DFT results

HSE06 predicts that Zr(OH)4 (space group Cmmm) has a calculated direct gap E_g^dir of 4.58 eV.

PBE predicts that orthorhombic ScTaCrB6 (space group Pmma, No. 51) has a mean atomic volume of 9 Å^3/atom.

r²SCAN predicts that cubic ThNF (space group F-43m, No. 216) has a theoretical density of 9.56 g/cm³ and an energy of cohesion of 6.91 eV atom⁻¹.

HSE06 predicts that NaAlGeSe4 (space group I-4) has a calculated direct gap E_g^dir of 3.00 eV.

PBE gives cubic NaBO2 (space group Pa-3, No. 205) a theoretical density of 2.00 g/cm³, a formation energy with respect to competing phases of 185 meV/atom and an energy of cohesion of 5.47 eV atom⁻¹. When NaBO2 (R-3c) is measured, the density is 2.46 g/cm³ (298 K).

r²SCAN gives Ta2NiB6 (space group P6mm) a calculated bandgap energy of 0.0 eV.

PBE predicts that cubic VPt (space group Pm-3m, No. 221) has a theoretical density of 13.39 g/cm³, an energy of cohesion of 5.69 eV atom⁻¹ and a D(E_F) of 1.84 per eV per atom.

r²SCAN gives hexagonal La5Pb3Sb (space group P6_3/mcm, No. 193) a mean atomic volume of 34 Å^3/atom.

r²SCAN+U predicts that Cr2Si4O11 (space group R3) has a largest local moment of 2.40 μB, a magnetisation μ_0M of 0.00 T and a min(E_non-FM) − E_FM of -120 meV per magnetic atom.

PBE gives tetragonal FeCoBeP (space group P4/nmm, No. 129) a modulus of elasticity in shear of 128 GPa and an elastic modulus of 327 GPa.

PBE predicts that tetragonal TiMnCo2Sb2 (space group I-42d, No. 122) has a formation energy of -0.3 eV atom⁻¹.

r²SCAN+U predicts that monoclinic MgMnF4 (space group P2_1/c, No. 14) has a mean atomic volume of 12 Å^3/atom.

r²SCAN predicts that orthorhombic Na(NH3)NH2 (space group Pmn2_1, No. 31) has a formation energy of -0.4 eV atom⁻¹.

G0W0@r²SCAN, before the exciton gives rhombohedral Rb2Ti2O5 (space group R32, No. 155) a calculated QP gap E_g (G₀W₀, no e–h interaction) of 6.46 eV.

r²SCAN gives tetragonal Ti2Cu (space group I4/mmm, No. 139) a calculated bandgap energy of 0.0 eV.

LDA gives cubic Pd3Sb (space group Fm-3m, No. 225) (compare: mixture) a volume in the local-density approximation of 15.49 Å^3/atom and a formation energy in the local density approximation of -0.374 eV atom⁻¹.

r²SCAN gives MgCd (space group Pmma) a formation energy of -0.1 eV atom⁻¹. In experiments on it, the formation enthalpy is -16.3 kJ/mol for MgCd, or -0.0846 eV/atom (B19).

r²SCAN+D4 gives orthorhombic YAcSeS2 (space group Pnma, No. 62) a formation energy of -2.4 eV atom⁻¹.

r²SCAN gives Y2Tc2O7 (space group Fd-3m) a mean atomic volume of 12 Å^3/atom.

r²SCAN+rVV10 predicts that orthorhombic LiFeTiO4 (space group Imma, No. 74) has a largest local moment of 3.86 μB, a magnetisation μ_0M of 0.00 T and a min(E_non-FM) − E_FM of -45 meV per magnetic atom. When LiFeTiO4 (spinel, Fd-3m) is measured, the saturation moment per atom is 0.02 μB (quenched from 1000 °C).

r²SCAN+rVV10 gives MgAl2Ge2N4 (space group P-3m1) a theoretical density of 4.23 g/cm³ and an energy of cohesion of 4.86 eV atom⁻¹.

r²SCAN linear response gives orthorhombic Mn4Fe2BeSi2 (space group Amm2, No. 38) (transition: Curie) a linear-response Curie–Weiss temperature Θ_CW of 1271 K.

PBE gives tetragonal MgBe2F6 (space group I-42m, No. 121) a theoretical density of 1.31 g/cm³, a formation energy with respect to competing phases of 38 meV/atom and an energy of cohesion of 5.07 eV atom⁻¹.

G0W0@r²SCAN, before the exciton gives monoclinic Rb2Ac2SeS3 (space group Pm, No. 6) a calculated QP gap E_g (G₀W₀, no e–h interaction) of 4.31 eV.

r²SCAN gives A15 Nb3Os a net spin moment of 0.0 μB/atom.

r²SCAN+rVV10 predicts that monoclinic (NH4)2B4O7·H2O (space group C2, No. 5) (window: 50 400) has an integrated intensity of the strongest infrared band in the 50–400 cm⁻¹ region of 96 km/mol per formula unit, a volume-normalised total infrared band strength in the range 50–400 cm⁻¹ of 5.01 km/mol per Å³, a fraction of the full-spectrum IR intensity in the strongest line between 50 and 400 cm⁻¹ of 1 % and a highest zone-centre vibrational wavenumber excluding the longitudinal-optical (LO) shift of 3557 cm^-1.

r²SCAN+rVV10 gives monoclinic RbAgHgO2 (space group C2/c, No. 15) (no spin) a bulk modulus B of 35 GPa.

r²SCAN+U gives orthorhombic LaAc3Fe4O12 (space group Pmc2_1, No. 26) a mean atomic volume of 13 Å^3/atom.

HSE06 gives rhombohedral MgTiSb2O6 (space group R3, No. 146) a calculated bandgap energy of 3.4 eV.

r²SCAN predicts that cubic BaZn (space group Pm-3m, No. 221) has a net spin moment of 0.0 μB/atom.

r²SCAN+rVV10 gives tetragonal RbSc2Cl2F5 (space group I4/mmm, No. 139) a bulk modulus B of 30 GPa.

r²SCAN+U fit to orders predicts that monoclinic KMnF6 (space group C2/m, No. 12) has a magnon bandwidth from energy mapping of 22 meV, a Weiss temperature θ from a fit to spin-configuration energies of 43 K and a spin-wave stiffness D from energy mapping of 34 meV Å².